Simulation summary

Task: estimate the DFT (PBE) result for tetragonal AlAs$_2$Ga$_2$P (space group I$\bar{4}$m2, no. 119) (remark: without LO-TO splitting).
Answer: ω$_{max}$(Γ) 377 cm-1

Q: What does PET-OMat-S (machine-learned potential) give for hexagonal MnSe (space group P6$_3$/mmc, no. 194) (under uniaxial strain of +1% in the [0001] direction, other dimensions fixed) (remark: without LO-TO splitting)?
A: The ω$_{max}$(Γ) is 186 cm-1.

Task: estimate the PBE+D3(BJ) result for hexagonal ordered GaTe$_{0.5}$Se$_{0.5}$ (space group P$\bar{6}$m2, no. 187) (biaxial ε$_∥$ = -2.4%, (0001) plane) (remark: without LO-TO splitting).
Answer: ω$_{max}$(Γ) 299 cm-1

Q: What does PET-MAD-S 1.6+D3(BJ) (machine-learned potential) give for monoclinic Cl$_2$InN$_2$V (space group Cm, no. 8) (remark: without LO-TO splitting)?
A: The ω$_{max}$(Γ) is 856 cm-1.